Simulation summary

[r2SCAN+rVV10] a shorted capacitor of wurtzite Al0.67Sc0.33N (0001) between Al(111) electrodes, 8 cation planes thick, ordered alloy with zigzag chains of the rarer cation, fcc Al strained to fit the film, abrupt single-domain model, polarized from bottom to top, with one N vacancy in the layer of cation plane 4 from the bottom, one per 55 Å², neutral cell, planes counted from the interface that the polarization points away from (remark: not checked against measurements; an electrode reconstructed): mean cation Bader charge in cation plane 1 = 2.21 e, mean cation Bader charge in cation plane 2 = 2.23 e, mean cation Bader charge in cation plane 3 = 2.17 e, mean cation Bader charge in cation plane 4 = 2.02 e, mean cation Bader charge in cation plane 5 = 2.23 e, mean cation Bader charge in cation plane 6 = 2.22 e
[transition-state theory on HSE06//r2SCAN+rVV10] Sb adatom on single-layer 1T-PtS₂ (remark: the same calculation in r2SCAN+rVV10 missed its lab check on barriers; assumes that the spin changes freely along the path; functionals disagree on its spin; the prefactor is assumed, and may be tenfold off; only a scale, as the barrier is under 3 kT): rate per path of hopping in the easiest direction (400 °C) = 1.3e+12 s⁻¹
[r2SCAN on HSE06 geometries] HfZrO₄ (HZO) (#7), Hᵢ-Y_{Zr} associate, polar orthorhombic phase, Hf and Zr in alternate (001) planes, charge -1, spin 1/2, about C1 symmetry, nucleus: Zr with 7 O at 2.05 to 2.25 Å, 3.53 Å from the atom with the most spin (remark: this charge is never the stable one): net spin on the atom (in its Voronoi cell) = 0.022 electrons
[r2SCAN with semicore states] non-crystalline In₂O₃, In atom (bonded to 5 O at 2.03 to 2.34 Å), non-defective cell, melt-quench realization 5 (remark: such values missed their lab check, which had only other elements; a learned potential made the glass): quadrupole coupling C_Q of ¹¹⁵In = -280 MHz
[r2SCAN] amorphous In-Zn-O with In:Zn = 2:1, In atom (bonded to 5 O; 3.43 Å from the defect) at an O vacancy holding one H (charge -1; as H on metal; the missing O was bonded to 2 In and 1 Zn; nearest metals In at 1.4 Å, In at 2.0 Å, Zn at 3.1 Å, Zn at 3.2 Å and In at 3.7 Å) (remark: such values missed their lab check, which had only other elements; a learned potential made the glass; metals trap two of the electrons, and in HSE06 such forms are almost never as stable as charge +1; includes a lasting rearrangement of the glass; the sign means little, as η is near 1): quadrupole coupling C_Q of ¹¹⁵In = -208 MHz, field-gradient asymmetry η = 0.94
[PBEsol] polar orthorhombic (Pca21) ZrO2 with Sr on 3.12% of the cation sites and W on 3.12% of the cation sites, stress-free, one quasi-random Zr30SrWO64 cell, uniform polarization reversal with oxygen crossing the cation planes, through Pbcm (remark: the same calculation in r2SCAN+rVV10 missed its lab check; real films switch at far lower fields): intrinsic coercive field from the path's steepest slope (forward) = 14.8 MV/cm, intrinsic coercive field from the path's steepest slope (backward) = 16.1 MV/cm
[r2SCAN with semicore states] amorphous Ga-Zn-O with Ga:Zn = 1:5, O atom (bonded to 3 Zn at 1.90 to 1.94 Å), non-defective cell, melt-quench realization 7 (remark: such values missed their lab check; a learned potential made the glass): quadrupole coupling C_Q of ¹⁷O = 2.17 MHz
[LAK on r2SCAN geometries] amorphous Ga-Zn-O with Ga:Zn = 1:2, O atom (bonded to 1 Ga and 2 Zn; to 1 Ga and 3 Zn without the defect; 3.39 Å from the defect) at an O vacancy with one H 3.9 Å away (charge -1; as H on metal; the missing O was bonded to 1 Ga and 3 Zn; the metals nearest to the vacant site are Zn at 1.5 Å, Zn at 1.6 Å, Zn at 1.8 Å, Zn at 2.0 Å and Zn at 3.3 Å) (remark: such values missed their lab check; a learned potential made the glass; metals trap two of the electrons, and in HSE06 such forms are almost never as stable as charge +1): quadrupole coupling C_Q of ¹⁷O = 4.60 MHz
[HSE06 on r2SCAN geometries] amorphous In-Ga-Zn oxide (In:Ga:Zn = 2:3:1), Ga atom (bonded to 4 O; 3.83 Å from the defect) at an O vacancy holding one H (charge -1; as H on metal; the missing O was bonded to 2 In, 1 Ga and 1 Zn; nearest metals In at 1.7 Å, Zn at 2.2 Å, Ga at 2.3 Å, In at 3.1 Å and Ga at 3.4 Å) (remark: such values missed their lab check; a learned potential made the glass; it may ionize in a larger cell; metals trap two of the electrons, and in HSE06 such forms are almost never as stable as charge +1): quadrupole coupling C_Q of ⁷¹Ga = -16.8 MHz
[r2SCAN on HSE06 geometries] monoclinic ZrO2 (P21/c), Cl on O's site next to Nb on Zr's site, charge -1, spin 1/2, on the O site with 3 Zr at a mean 2.09 Å, about C1 symmetry, nucleus: O with 3 Zr at 2.12 to 2.18 Å and 1 Nb at 2.20 Å, 2.2 Å from the atom with the most spin (remark: in a test radical the isotropic part was over 25% off the all-electron value): isotropic ¹⁷O hyperfine coupling a = -4.80 MHz, axial ¹⁷O hyperfine coupling b (A∥ = a + 2b) = -4.85 MHz
[TASK] vacant N site near the boundary between Al₂O₃ and Al₀.₂₅Ga₀.₇₅N(0001), depth 6.1 Å in Al₀.₂₅Ga₀.₇₅N, interface 2 = N-polar (0001̄) Al₀.₂₅Ga₀.₇₅N meeting Al₂O₃, 1 Al + 3 Ga nearest neighbours (remark: one site in one model; the same calculation in HSE06 missed its lab check): effective correlation energy U (charge +2) = -0.31 eV, effective correlation energy U (charge +1) = 2.88 eV, effective correlation energy U (charge 0) = 0.23 eV
[r2SCAN+rVV10] 2-atom Pd cluster on α-SiO₂(101) (cristobalite) with a surface F density of 4.9 nm⁻², lowest-energy isomer identified, without surface reaction (remark: this method missed its lab check; an atom lies within the surface): binding energy per atom against isolated adatoms (positive if bound) = 0.34 eV, energy to detach one atom as an isolated adatom = 0.69 eV
[LC-ωPBE-D3(BJ)/SMD//B3LYP-D4] the aqueous cleavage of the Ga-P bond of Ga(OH)2(H2O)-PH2 (a cluster model of GaP) by H3PO4, 4 further explicit waters, etchant at 1 mol/L, a path on which the metal first binds the new group (remark: this method missed its lab check; in ωB97M-V/SMD it lies below a neighboring minimum, so is no barrier from that side; includes the metal's uptake of water; the metal may hold too few waters): Gibbs energy of the third transition state relative to the separated reactants (Ga-P breaks, 25 °C) = -24.5 kJ/mol
[RPBE] 4-atom Fe cluster on TiN(111) capped by 1 ML O occupying the N sites of the following layer, lowest-energy isomer identified, without surface reaction (remark: the same calculation in r2SCAN+rVV10 missed its lab check; an idealized termination): binding energy per atom against isolated adatoms (positive if bound) = 0.22 eV, energy per atom relative to the bulk metal = 1.75 eV, binding energy per atom against free atoms (positive if bound) = 2.52 eV, energy to split into adsorbed clusters of 2 and 2 atoms = 1.53 eV
[r2SCAN] amorphous Ga-Zn-O with Ga:Zn = 5:1, H atom (of a hydroxyl; nearest O at 0.981 and 1.65 Å; its O has Ga at 1.85 Å (which has 4 O), Zn at 2.13 Å (5 O)) at interstitial H (charge -1; as a hydroxyl; nearest metals Ga at 2.3 Å, Ga at 2.5 Å, Ga at 2.6 Å, Zn at 2.7 Å and Ga at 2.9 Å) (remark: such values missed their lab check, which had only other elements; a learned potential made the glass; metals trap two of the electrons): quadrupole coupling C_Q of ²H = 0.237 MHz, field-gradient asymmetry η = 0.09
[r2SCAN ΔSCF on HSE06 geometries] atomistic model 4 of SiO₂ on the basal planes of 4H-SiC, Si atom (bonded to 4 O at 1.61 to 1.64 Å; 4.2 Å from the defect's centre; 2.5 Å into the amorphous SiO2 from the interface at the Si face (0001) of 4H-SiC) at a regular C-C bond with added F (charge +1; 0.2 Å into the 4H-SiC from the interface at the Si face (0001) of 4H-SiC) in a stack (remark: atoms' shifts narrowly missed their lab check; one small model of the interface; the passivant doesn't stay bonded at the defect; a bond of the stack has broken; the named bond stays whole, and another breaks; the frozen core made Si's shifts 12% too large in test molecules; includes this model's interface dipole): core-level Si 2p binding-energy shift (relative to the mean line inside the 4H-SiC without the defect) = 3.06 eV